SOCl2 on unpassivated TiN(100), coverage 0.86 per nm², reacted: split into SO (on Ti) and 2 × Cl (on Ti), 2 S-Cl bonds opened / vdW-DF2 (remark: the same calculation in r2SCAN+rVV10 missed its lab check; other products may be lower) / reactive adsorption energy relative to the gas-phase molecule (negative = exothermic): -6.06 eV